Computed values

Ba5Bi2OSe [P4/mmm] was studied in SevenNet-0 (machine-learned potential), where its formation energy equals -1.58 eV/atom.
Ca8Sn3GeP8 [P1] was studied in DFT (PBEsol), where its computed smallest direct gap equals 0.756 eV.
Within DFT (PBEsol), the zirconium telluride Zr2Te [Cmcm] (-1.5% biaxial strain in the (010) plane) is found to have a density of states within about 0.2 eV of the Fermi level of 0.698 states/eV per atom, an energy relative to the unstrained cell of 5.524 meV/atom and a mean in-plane stress, positive in tension of -2.839 GPa.
Within DFT (PBEsol), the cesium osmium fluoride CsOsF6 [R-3m] (remark: without LO-TO splitting) is found to have a highest zone-center phonon frequency of 665 cm-1.